Task: estimate the SevenNet-l3i5 (machine-learned potential) result for N2 Nb1 Ta1 (space group Imm2).
Answer: energy relative to the P-6m2 order with 25% unlike pairs -2.668 meV/atom